Q: What does DFT (r2SCAN) give for Al2SSe2 (C2/m) (remark: without LO-TO splitting)?
A: The highest phonon wavenumber at q = 0 (without LO–TO splitting) is 437 cm⁻¹.

Q: What does hybrid DFT (HSE06) give for PtNi3 intermetallic (R-3m) (shear strain of +4.5% between the [1-100] and [0001] directions) (remark: doubtful: the cell isn't fully relaxed)?
A: The density of states N(E) averaged over approximately E_F ± 0.2 eV is 0.307 states/eV per atom, the spin polarisation of the electronic states near the Fermi level is -23.19 %, the highest spin magnetic moment among all atomic sites is 1.142 μB, the strain energy is 5.315 meV atom⁻¹ and the shear stress is 3.503 GPa.

Q: What does DFT (PBEsol) give for Ba3Mn2O8 (barium manganate(V)) (R-3m)?
A: The magnetization M is 0.31 μ_B/atom.

Task: estimate the DFT (PBEsol) result for Sr2Cu intermetallic (Fm-3m).
Answer: average Fermi velocity 3.588 10⁵ m/s, isotropic shear modulus μ (Hill approximation) 4.84 GPa, polycrystalline Young's modulus (Hill) 13.43 GPa, elastic stiffness constant C11 48.13 GPa, elastic stiffness constant C12 5.88 GPa and elastic stiffness constant C44 0.55 GPa

Q: What does DFT (PBEsol) give for the potassium thallium bromide K3TlBr4 (Pm-3m)?
A: The cell volume per atom is 35.2 A^3/atom.

Task: estimate the DFT (PBEsol) result for K2MgGeTe4 (I-42m).
Answer: cell volume per atom 31.9 A^3/atom

Q: What does DFT (PBEsol) give for Nb2Ta2GeSi (P4mm)?
A: The density of states N(E) averaged over approximately E_F ± 0.2 eV is 0.530 states/eV per atom.

Task: estimate the DFT (LDA) result for Ca2PdNiZn (Imm2) (+3% biaxial strain in the (001) plane).
Answer: cell volume per atom 19.4 A^3/atom

Q: What does PET-OMat-S (machine-learned potential) give for RuNi2Cu (P-6m2) (+1% biaxial strain in the (11-20) plane)?
A: The lowest optical phonon frequency at Γ (imaginary shown as negative) is 85.71 cm⁻¹.

Task: estimate the EAM (force field) result for CoPdCu (Imm2) (remark: without LO-TO splitting).
Answer: highest phonon wavenumber at q = 0 (without LO–TO splitting) 234 cm⁻¹

Task: estimate the r2SCAN+SOC result for Ta2WSi2 (P4/mbm).
Answer: cell volume per atom 15.1 A^3/atom

Task: estimate the r2SCAN+rVV10 result for Ti2NbV2Fe intermetallic (C2/m) (-3% (100) biaxial strain).
Answer: strain energy 24.01 meV atom⁻¹ and half-trace of the in-plane stress tensor (compression negative) -8.757 GPa

Task: estimate the r2SCAN+rVV10 result for Cs2Na2OAt2 (I4/mmm).
Answer: E_form -1.46 eV per atom

Task: estimate the DFT (PBEsol) result for ZnPbHgSnS4 (Pmm2).
Answer: max. Γ phonon freq. (computed cell) 253.7 cm⁻¹

Task: estimate the DFT (PBEsol) result for half-Heusler HfIrAs (F-43m).
Answer: polycrystalline longitudinal sound velocity 4.407 km/s, isotropic aggregate V_S 2.163 km/s and Debye temperature Θ_D from the average sound velocity 272.2 K

Q: What does r2SCAN+D3(BJ)+SOC give for CaCd3Al intermetallic (I4mm) (pressurized to 2 GPa)?
A: The density of states N(E) averaged over approximately E_F ± 0.2 eV is 0.438 states/eV per atom.

Task: estimate the GW (G₀W₀@r2SCAN) result for HgZn7S6Te2 (P3m1) (+3% biaxial strain in (0001), no Poisson relaxation).
Answer: calculated energy gap 1.17 eV

Task: estimate the DFT (PBEsol) result for PtRh2Al4 intermetallic (Cmmm).
Answer: E_form -0.95 eV per atom

Q: What does PET-OMat-S+D3(BJ) (machine-learned potential) give for TeAsBr (P3m1) (remark: without LO-TO splitting)?
A: The highest phonon wavenumber at q = 0 (without LO–TO splitting) is 235 cm⁻¹.

Task: estimate the DFT (PBEsol) result for InGaNSb (Pmn21).
Answer: density of states N(E) averaged over approximately E_F ± 0.2 eV 0.188 states/eV per atom, isotropic shear modulus μ (Hill approximation) 30.18 GPa, polycrystalline Young's modulus (Hill) 80.02 GPa, polycrystalline Poisson's ratio ν (Hill average) 0.326, polycrystalline longitudinal sound velocity 4.285 km/s and isotropic aggregate V_S 2.179 km/s

Q: What does OFR2 give for MgScNS (P4/mmm)?
A: The calculated energy gap is 0.73 eV.

Task: estimate the PBEsol on HSE06 bands + spin-orbit coupling result for GeSi3 (R3m) (-1.6% biaxial strain in the (0001) plane).
Answer: direction-averaged μ_e at 300 K 678.1 cm² V⁻¹ s⁻¹, average in-plane electron mobility at 300 K (strain plane) 565.6 cm² V⁻¹ s⁻¹ and electron drift mobility at 300 K, perpendicular to the strain plane 903.3 cm² V⁻¹ s⁻¹

Q: What does r2SCAN+SOC give for CaMg2PdPt intermetallic (Cmcm) (remark: doubtful: it includes the strain energy of another functional's geometry)?
A: The E_form is -0.69 eV per atom.

Task: estimate the mBEEF result for CsPbO6I (P312).
Answer: cell volume per atom 19.6 A^3/atom